bare Mo(110) slab, reaction MoO2Cl2 → MoO2Cl* + Cl* at a full inhibitor layer of hexafluoroacetylacetone (enol) (bound by Hhfac → C5HO2F6* + ½ H2; 2.6 per nm²), 1.54 nm² periodic slab model by rev-vdW-DF2//r²SCAN+rVV10 (remark: not checked against measurements; other bonds change too) -> E(adsorbed products) − E(separated reactants) -2.10 eV
reaction Ru(CH3C(O)CHC(CH2)O)(acac)(CO)2* → Ru(acac)(CO)2* + CH3C(O)CHC(CH2)O* on Ru(0001) precovered with 15.7 Si per nm², 1.59 nm² cell, acac: acetylacetonate by optB88-vdW//rev-vdW-DF2 (remark: this method puts whole depositions too far uphill; an adsorbed state may be short-lived; the search may have missed a lower arrangement of the layer) -> reaction energy E_rxn, non-interacting separate adsorbates -1.80 eV
CHCOH(a) → CHCO(a) + H(a) on the Cu(111) facet by rev-vdW-DF2 (remark: not checked against measurements) -> reaction energy E_rxn, non-interacting separate adsorbates -0.16 eV
reaction TiBr* + H* → Ti* + HBr* on Si-terminated C54-TiSi2(111) by RPBE//rev-vdW-DF2 (remark: this method puts whole depositions too far uphill) -> reaction energy E_rxn, non-interacting separate adsorbates 2.12 eV